Calculated properties

As measured, TiO2 (anatase, I41/amd) has an electron affinity of 3.9 eV. LAK gives the (1 1 0) surface of anatase (titania) (4.0 Å film) a conduction band minimum below the vacuum level of 4.01 eV.
PBEsol predicts that Ta₄VMo (space group P4/mmm) has an atomic volume of 16.5 A^3/atom.
rev-vdW-DF2 predicts that VMoS₂Se₂ (space group Cm) has an atomic volume of 18.8 A^3/atom.
r2SCAN predicts that the neutral Mg self-interstitial (Mgᵢ) in Mg₃ZnSn₂O₈ (space group Imm2) (28-atom cell, from the pure elements) has an E_f of 2.06 eV.
HSE06 gives Sn substituting for Bi in Pd3Bi2S2 (space group I213) (1 in 8) an energy of substitution of -0.18 eV.
PBEsol predicts that Ba₂Cu₂Cd₂S₅ (space group C2/m) has a ΔEf of -1.09 eV atom⁻¹.
PET-OMat-S (machine-learned potential) gives the (010) surface of AuSn (space group Pnma) (10.7 Å film) a surface energy σ of 0.48 J/m^2.
SG4 predicts that Sr₃Pt (space group R3̄c) has a density of states within about 0.4 eV of the Fermi energy of 0.681 states/eV per atom.
PBEsol gives the (100) surface of PbFCl-type CeOCl (space group P4/nmm) (6.0 Å film) a largest local magnetic moment (spin contribution) of 0.930 μ_B, a density of states within about 0.2 eV of the Fermi energy of 2.531 states/eV per atom and a spin polarization around the Fermi energy of 99.89 %.
PBEsol gives a neutral missing Si atom (v_Si) (14-fold site) in ordered Hf₀.₅Ti₀.₅Si₂ (space group F222) (36-atom cell, from the pure elements) an E_f of 2.60 eV.
DD-PBE0 predicts that an In-for-Ag substitution (In_Ag) in disilver trioxide (space group Fdd2) (25% In) has a calculated max. energy gap near EF of 1.227 eV and a calculated HOMO-LUMO gap of 1.227 eV.
HSE06 gives the (1 1 0) surface of Sc₃AuAl₂ (space group P4/mmm) (4.8 Å film) a calculated E_gap of 0.00 eV.